Simulation summary

According to LAK on r²SCAN geometries, an O atom (bonded to 1 In, 1 Ga and 1 Zn; 3.32 Å from the defect) at interstitial H (charge -1; as H on metal; nearest metals In at 1.9 Å, In at 2.0 Å, In at 3.6 Å, In at 3.7 Å and In at 3.7 Å) in amorphous InGaZnO4 of low density (5.53 g/cm³) (remark: such values missed their lab check; a learned potential made the glass; usually not the lowest form at this charge) has a ¹⁷O QCC (C_Q) of -5.15 MHz.